Computed values

Compound	Symmetry	Method	Remark	Result
orthorhombic Cu2Si2S3O3	Pmm2, no. 25	TM	doubtful: it includes the strain energy of another functional's geometry	ΔHf -1.02 eV/atom
CdLaZnIn2	I4mm	SevenNet-0 (machine-learned potential)	without LO-TO splitting	highest phonon wavenumber at q = 0 (without LO–TO splitting) 185 cm^-1